DFT results

According to HSE06, C14H18N2S6 in P-1 has a calculated smallest direct band-gap energy Eg,dir of 1.79 eV and a calculated band gap with SOC of 1.67 eV. According to r2SCAN+rVV10, RbCdPuBr6 in P-31c has a net magnetic moment μ of 0.56 μB/atom. According to HSE06, MgTiIrAl in #216 has a calculated band gap of 1.62 eV. At the r²SCAN level, In2GaF6 in C2/m shows a Drude plasma frequency of 3.02 eV, a r.m.s. Fermi speed of 9.53 ×10⁵ m/s, a bulk resistivity × electron mean free path of 51.3 ×10⁻¹⁶ Ω m², a ħω_p,min of 0.42 eV, a largest principal plasma frequency of 5.18 eV and a resistivity–mean free path product along the best axis of 17.4 ×10⁻¹⁶ Ω m². At the r2SCAN+U level, Li2MgCoCl6 in #146 shows a hole effective mass in the ab plane of 4.1 m_e and a hole effective mass along the c axis of 3.3 m_e. According to r2SCAN+rVV10, C7H11NO4 in #4 has a nitrogen electric field gradient (Vzz) of -7.51 ×10²¹ V/m², a N quadrupolar asymmetry parameter ηQ of 0.20, an absolute value of the nuclear quadrupole coupling constant of nitrogen of 3.71 MHz and a highest-frequency N NQR line of 2.97 MHz. According to r2SCAN+rVV10, MgMnSb2S4Br2 in #12 has a bromine electric field gradient (Vzz) of -9.36 ×10²¹ V/m², a Br quadrupolar asymmetry parameter ηQ of 0.15, an absolute value of the nuclear quadrupole coupling constant of bromine of 69.8 MHz and a highest-frequency Br NQR line of 35.1 MHz. According to r²SCAN, Gd3YAu4 in #25 has an E_f of -0.90 eV atom⁻¹. At the r2SCAN+rVV10 level, Na3DyBr6 in #146 shows a m*_DOS (electrons) of 7.8 m_e, a conduction-band effective DOS at room temperature of 5.5e+20 cm^-3, a gap to the next-higher conduction band of 0.02 eV, an effective mass of holes of 4.3 m_e, a hole DOS mass mdh of 4.5 m_e and a NV (300 K) of 2.4e+20 cm^-3. At the r²SCAN level, Cs3Rb2IrO6 in #12 shows a NN Ir–O separation of 1.91 Å, a NN Cs–O separation of 2.83 Å and a NN Rb–O separation of 2.85 Å. At the r²SCAN level, Rh2PdZn3 in #65 shows a 4d-projected electron count per Rh site in the occupied bands of 8.8, an occupied Rh 4d band centre relative to EF of -1.92 eV, a 4d-projected electron count per Pd site in the occupied bands of 9.5, an occupied Pd 4d band centre relative to EF of -2.98 eV, a 3d-projected electron count per Zn site in the occupied bands of 10 and an occupied Zn 3d band centre relative to EF of -6.85 eV. At the r²SCAN level, SrB2O4 in Cc shows an energy separation between the two highest valence bands of 0.14 eV. According to r²SCAN, AgZr4S8 in #216 has a CIELAB lightness L* of 64, an a* of -8, a b* of -5 and a chroma in the CIE L*a*b* colour space of 9. At the r2SCAN+rVV10 shifted to the HSE06 gap level, K2Na2ThSe4 in #12 shows a long-wavelength index of refraction of 2.06, an optical dielectric constant of 4.24, an index of refraction at 589 nm of 2.19, a double refraction at long wavelengths of 0.118, a birefringence at a wavelength of 589 nm of 0.157 and an Abbe's number of 11. According to r²SCAN, CoAl3 in #194 has a NN Co–Al separation of 2.38 Å. At the r²SCAN level, HfTi3As2 in I4mm shows a Hf 5d partial density of states at the Fermi level per eV per Hf atom of 0.35, a Ti 3d partial density of states at the Fermi level per eV per Ti atom of 0.79, an As 4s partial density of states at the Fermi level per eV per As atom of 0.004 and an As 4p partial density of states at the Fermi level per eV per As atom of 0.048.